Calculated properties

crystal	space group	case	theory	remark	result
ZrIn₂Ga	No. 123	Nb substituting for Zr, on 1 of 8 sublattice sites	r2SCAN meta-GGA	-	mean density of states in a window of roughly ±0.4 eV centred on E_F 0.413 states/eV per atom
Mo2GaC MAX phase	P63/mmc	-	BEEF-vdW	-	mean density of states in a window of roughly ±0.4 eV centred on E_F 0.594 states/eV per atom
Ba₂AgAuSb₂	No. 187	neutral vacancy on the Au sublattice, supercell size: 24 atoms	HSE12s	-	mean density of states in a window of roughly ±0.4 eV centred on E_F 0.177 states/eV per atom
Y2RuNi3P4	P-4m2	neutral P vacancy (site 1 of 3), 30-atom cell	DFT (PBEsol)	-	mean density of states in a window of roughly ±0.4 eV centred on E_F 0.503 states/eV per atom
Sc₆Zn₅Si	No. 65	neutral Sc-on-Zn antisite (site 2 of 3), supercell size: 36 atoms	BEEF-vdW	-	mean density of states in a window of roughly ±0.4 eV centred on E_F 0.878 states/eV per atom
NaRuBi2O6	R3	-	HSE06 hybrid DFT	-	mean density of states in a window of roughly ±0.4 eV centred on E_F 0.317 states/eV per atom
Ti₃Cu₄Al	No. 25	-	r2SCAN meta-GGA	-	mean density of states in a window of roughly ±0.4 eV centred on E_F 0.626 states/eV per atom
ZrPt2Se4Te2	P3m1	-	r2SCAN+D3(BJ)-ATM	-	mean density of states in a window of roughly ±0.4 eV centred on E_F 0.211 states/eV per atom
Ta₂MoWIr₆Co₆	No. 44	-	HSE06 hybrid DFT	doubtful: the cells may be in different spin or electronic states, so their differences needn't come from the stated change	mean density of states in a window of roughly ±0.4 eV centred on E_F 0.407 states/eV per atom
ordered Ta₁.₇₅Nb₀.₂₅N	No. 156	-	HISS	-	mean density of states in a window of roughly ±0.4 eV centred on E_F 0.333 states/eV per atom
AgZnIn	No. 156	-	DFT (PBEsol)	-	mean density of states in a window of roughly ±0.4 eV centred on E_F 0.339 states/eV per atom
MgHfNi	P-62m	-	HSE06 hybrid DFT	-	mean density of states in a window of roughly ±0.4 eV centred on E_F 0.626 states/eV per atom
Ta₂Pd₉Te	No. 123	neutral interstitial O, supercell size: 24 atoms	DFT (PBEsol)	-	mean density of states in a window of roughly ±0.4 eV centred on E_F 0.451 states/eV per atom
Ta₁₀Ga₆N	No. 162	Cd substituting for Ga, on 1 of 12 sublattice sites	HSE12s	doubtful: the average over energy may be far from the value at the Fermi level itself, and can even change the other way	mean density of states in a window of roughly ±0.4 eV centred on E_F 0.355 states/eV per atom
C14 NbCo₂	-	Hf substituting for Nb, on 1 of 12 sublattice sites	DFT (PBEsol)	-	mean density of states in a window of roughly ±0.4 eV centred on E_F 1.443 states/eV per atom; spin polarisation of the electronic states near the Fermi level -6.88 %; total spin magnetic moment of the cell 9.443 Bohr magnetons; largest local magnetic moment (spin contribution) 0.611 Bohr magnetons
V₂Mn₄GeSi	No. 123	neutral vanadium-on-Ge antisite, supercell size: 32 atoms	DFT (PBEsol)	-	mean density of states in a window of roughly ±0.4 eV centred on E_F 0.679 states/eV per atom; spin polarisation of the electronic states near the Fermi level -40.85 %; total spin magnetic moment of the cell 6.623 Bohr magnetons; largest local magnetic moment (spin contribution) 0.726 Bohr magnetons
ordered Ge₀.₅Si₄.₅C	No. 25	-	DFT-LDA	-	mean density of states in a window of roughly ±0.4 eV centred on E_F 0.063 states/eV per atom
PdNiIn₄	No. 69	neutral vacancy on the Pd sublattice, supercell size: 24 atoms	HSE06 hybrid DFT	-	mean density of states in a window of roughly ±0.4 eV centred on E_F 0.348 states/eV per atom
Rh₂Ga₂Ge	No. 164	Pb substituting for Ga, on 1 of 12 sublattice sites	HISS	doubtful: the cell isn't fully relaxed	mean density of states in a window of roughly ±0.4 eV centred on E_F 0.317 states/eV per atom
NiHfP2	P4/nmm	Au substituting for Ni, 1 in 8	DFT (PBEsol)	-	mean density of states in a window of roughly ±0.4 eV centred on E_F 0.452 states/eV per atom
SrMg₅	No. 123	-	DFT-LDA	-	mean density of states in a window of roughly ±0.4 eV centred on E_F 0.515 states/eV per atom
B2 PdAl	No. 221	Hf substituting for Pd, with 12.5% hafnium	WC	-	mean density of states in a window of roughly ±0.4 eV centred on E_F 0.330 states/eV per atom
ScNbPd14	P4/mmm	Pt substituting for Pd (site 2 of 5), 1 in 28	HSE06 hybrid DFT	-	mean density of states in a window of roughly ±0.4 eV centred on E_F 0.581 states/eV per atom
Fe5Ga3	Cmmm	-	DFT (PBEsol)	-	mean density of states in a window of roughly ±0.4 eV centred on E_F 0.866 states/eV per atom; spin polarisation of the electronic states near the Fermi level -55.77 %; largest local magnetic moment (spin contribution) 2.069 Bohr magnetons
SrGe₃	No. 139	Ga substituting for Ge (site 2 of 2), on 1 of 24 sublattice sites	vdW-DF3-opt1	-	mean density of states in a window of roughly ±0.4 eV centred on E_F 0.427 states/eV per atom
ScHfMn₄	No. 216	Re substituting for Mn, on 1 of 16 sublattice sites	r2SCAN meta-GGA	doubtful	mean density of states in a window of roughly ±0.4 eV centred on E_F 0.736 states/eV per atom; spin polarisation of the electronic states near the Fermi level 0.26 %; total spin magnetic moment of the cell 13.01 Bohr magnetons; largest local magnetic moment (spin contribution) 2.280 Bohr magnetons
CoNi₂Ga₆	No. 164	neutral Co-on-Ni antisite, supercell size: 36 atoms	r2SCAN meta-GGA	-	mean density of states in a window of roughly ±0.4 eV centred on E_F 0.498 states/eV per atom
Cu₃AsS₄	No. 215	Fe substituting for As, on 1 of 4 sublattice sites	DFT-LDA	doubtful: the run may have ended in a false, metastable or unconverged electronic or spin state	mean density of states in a window of roughly ±0.4 eV centred on E_F 0.494 states/eV per atom; total spin magnetic moment of the cell 0.000 Bohr magnetons; largest local magnetic moment (spin contribution) 0.000 Bohr magnetons
IrBi₃O₇	No. 63	S substituting for O (site 2 of 4), on 1 of 28 sublattice sites	HSE06 hybrid DFT	-	mean density of states in a window of roughly ±0.4 eV centred on E_F 0.177 states/eV per atom
Ta2NbV2N5	P3m1	neutral V-on-Ta antisite (site 1 of 2), 40-atom cell	r2SCAN+D3(BJ)-ATM	-	mean density of states in a window of roughly ±0.4 eV centred on E_F 0.128 states/eV per atom
Pd₂AgCu₅	No. 139	-	DFT (PBEsol)	-	mean density of states in a window of roughly ±0.4 eV centred on E_F 0.354 states/eV per atom
MgY₄AuZn₂	No. 166	-	SG4	-	mean density of states in a window of roughly ±0.4 eV centred on E_F 0.831 states/eV per atom